Y5Sc3 (Cmmm, No. 65) was studied in r2SCAN, where its electrons per atom (filled shells, Y 4d) equals 2.2, its band centre from the Fermi level (filled shells, Y 4d) equals -0.92 eV, its electrons per atom (filled shells, Sc 3d) equals 1.7 and its band centre from the Fermi level (filled shells, Sc 3d) equals -0.81 eV. Within r2SCAN+U, Tl2PuI2Br4 (C2/m) is found to have an electrons per atom (filled shells, I 5p) of 5.2, a band centre from the valence band top (filled shells, I 5p) of -0.84 eV, an electrons per atom (filled shells, Br 4p) of 5.3 and a band centre from the valence band top (filled shells, Br 4p) of -1.62 eV. Sr2PtTiO6 (P2_1/c, No. 14) was studied in r2SCAN, where its electrons per atom (filled shells, Pt 5d) equals 7.5, its band centre from the valence band top (filled shells, Pt 5d) equals -4.18 eV, its electrons per atom (filled shells, Ti 3d) equals 2.1, its band centre from the valence band top (filled shells, Ti 3d) equals -4.08 eV, its electrons per atom (filled shells, O 2p) equals 5.1 and its band centre from the valence band top (filled shells, O 2p) equals -3.18 eV. AuSbO3 (C2/m, No. 12) was studied in r2SCAN, where its electrons per atom (filled shells, O 2p) equals 5.0 and its band centre from the Fermi level (filled shells, O 2p) equals -5.10 eV. Sr2Pd5In3 (Ibam, No. 72) was studied in r2SCAN, where its electrons per atom (filled shells, Pd 4d) equals 9.5, its band centre from the Fermi level (filled shells, Pd 4d) equals -2.81 eV, its electrons per atom (filled shells, In 5s) equals 1.3, its band centre from the Fermi level (filled shells, In 5s) equals -5.77 eV, its electrons per atom (filled shells, In 5p) equals 2.2 and its band centre from the Fermi level (filled shells, In 5p) equals -2.61 eV. La2IrAgGe4 (Amm2) was studied in r2SCAN, where its electrons per atom (filled shells, Ag 4d) equals 9.7, its band centre from the Fermi level (filled shells, Ag 4d) equals -5.64 eV, its electrons per atom (filled shells, Ge 4s) equals 1.4, its band centre from the Fermi level (filled shells, Ge 4s) equals -8.74 eV, its electrons per atom (filled shells, Ge 4p) equals 2.8 and its band centre from the Fermi level (filled shells, Ge 4p) equals -3.08 eV. La4FeOS6 (P63mc) was studied in r2SCAN, where its electrons per atom (filled shells, La 5d) equals 1.5, its band centre from the valence band top (filled shells, La 5d) equals -3.25 eV, its electrons per atom (filled shells, La 4f) equals 0.2, its band centre from the valence band top (filled shells, La 4f) equals -2.31 eV, its electrons per atom (filled shells, Fe 3d) equals 6.3 and its band centre from the valence band top (filled shells, Fe 3d) equals -3.11 eV. C12H23BrO3 (P-1, No. 2) was studied in r2SCAN+rVV10, where its electrons per atom (filled shells, C 2p) equals 2.9, its band centre from the valence band top (filled shells, C 2p) equals -4.36 eV, its electrons per atom (filled shells, H 1s) equals 0.7, its band centre from the valence band top (filled shells, H 1s) equals -4.60 eV, its electrons per atom (filled shells, O 2p) equals 4.7 and its band centre from the valence band top (filled shells, O 2p) equals -3.27 eV. CuMg2IrO6 (P2_1/c, No. 14) was studied in r2SCAN+U, where its electrons per atom (filled shells, Cu 3d) equals 9.2, its band centre from the valence band top (filled shells, Cu 3d) equals -3.80 eV, its electrons per atom (filled shells, Ir 5d) equals 6.1, its band centre from the valence band top (filled shells, Ir 5d) equals -5.02 eV, its electrons per atom (filled shells, O 2p) equals 5.1 and its band centre from the valence band top (filled shells, O 2p) equals -3.34 eV. Tl2Cd2TeO6 (C2/m, No. 12) was studied in r2SCAN, where its electrons per atom (filled shells, Te 5s) equals 0.7, its band centre from the valence band top (filled shells, Te 5s) equals -9.55 eV, its electrons per atom (filled shells, Te 5p) equals 1.3, its band centre from the valence band top (filled shells, Te 5p) equals -5.19 eV, its electrons per atom (filled shells, O 2p) equals 5.1 and its band centre from the valence band top (filled shells, O 2p) equals -2.62 eV. Sr4LaCo5O15 (C2, No. 5) was studied in r2SCAN+U, where its electrons per atom (filled shells, La 5d) equals 1.1, its band centre from the Fermi level (filled shells, La 5d) equals -2.95 eV, its electrons per atom (filled shells, La 4f) equals 0.2, its band centre from the Fermi level (filled shells, La 4f) equals -1.95 eV, its electrons per atom (filled shells, Co 3d) equals 6.8 and its band centre from the Fermi level (filled shells, Co 3d) equals -5.09 eV. C5H9NO6P2S (P-1) was studied in r2SCAN+rVV10, where its electrons per atom (filled shells, C 2p) equals 2.9, its band centre from the valence band top (filled shells, C 2p) equals -4.66 eV, its electrons per atom (filled shells, H 1s) equals 0.6, its band centre from the valence band top (filled shells, H 1s) equals -6.33 eV, its electrons per atom (filled shells, P 3p) equals 1.3 and its band centre from the valence band top (filled shells, P 3p) equals -5.39 eV.